First-principles data

compound; space group; system; functional; remark; E_vac − E_CBM [eV]; experiment
Ge3S5Se; -; sheet; revPBE; doubtful; 5.47; -
ordered In0.5Al0.5N; Pmn21; (100) slab, 6.6 Å thick; GGA-PBEsol; -; 4.28; -
C2HfSi; R3m; (11-20) slab, 8.3 Å thick; DFT-LDA; -; 3.38; -
InS; P63/mmc; 2D slab, 4-layer-thick film; HSE06@PBE; -; 4.56; -
Sb2Te3; R-3m; 2D slab, 2-layer-thick film; revPBE+D3(BJ); -; 4.11; -
monoclinic Ge2In2O7; -; (110) slab, 10.5 Å thick; HSE06@PBE; -; 5.37; -
α-Ge; -; (110) slab, 18.3 Å film with H-terminated surfaces; HSE; -; 3.74; -
Li3Sb; P63/mmc; (11-20) slab, 9.1 Å thick; PBE+D3; -; 3.28; Li3Sb (hexagonal, P63/mmc): electron affinity 2.9 eV (n-type)
AsIn; -; (110)-oriented film, slab thickness of about 13 Å; PBE0@PBE; -; 4.07; -
Bi2CaMg2; P-3m1; (0001) slab, 22.8 Å thick; r²SCAN; -; 2.64; -
LiGaO2; P41212; (001) surface, 9.6 Å film; PBEsol+D3(BJ); -; 3.68; -
AlO4P; I-4; (100) slab, 7.6 Å thick; GGA-PBEsol; -; 4.68; -
Bi2Sb2SeTe5; -; sheet; HSE; -; 4.34; -
4H-Se2Sn; -; 2D slab, 1L; r²SCAN+D3(BJ); -; 5.23; Se2Sn (P-3m1): electron affinity 5.18 eV (n-type)
Bi3SbSe6; -; 2D slab; HSE; doubtful; 4.90; -
GeMgN2; P3m1; (11-20) slab, 9.7 Å thick; HSE06@PBE; -; 3.91; -
HfS2; I-42d; (110) slab, 7.8 Å thick; r²SCAN; doubtful: the cells may differ in a second way, such as a distortion that only some of them made, so their differences needn't come from the stated change; 4.80; -
ordered CdSe0.2Te0.8; R3m; (11-20) slab, 4.6 Å thick; GGA-PBE; -; 3.56; -
SSeW; P-3m1; 2D slab, 5-layer-thick film; r²SCAN+rVV10; doubtful; 4.30; -
InSb; -; (110)-oriented film, approx. thickness 9 Å, N instead of the outermost Sb; HSE; -; 4.99; -
ordered GaTe0.5S0.5; -; 2D slab; GGA-PBE; doubtful; 4.62; -
CdMgO3Zn; P3m1; (11-20) slab, 10.1 Å thick; GGA-PBE; -; 4.47; -
β-AsBiO4; -; (001) slab, 5.9 Å thick; GGA-PBE; -; 4.71; -
AsIn6P5; Cm; (010) slab, 6.3 Å thick; GGA-PBEsol; -; 4.69; -